With WC, we obtain for Mo2IrZn (P4/mmm) (on the lattice of Fe2IrZn) a density of states N(E) averaged over approximately E_F ± 0.2 eV of 0.730 states/eV per atom and a mean magnitude of the group velocity on the Fermi surface of 4.358 10⁵ m/s.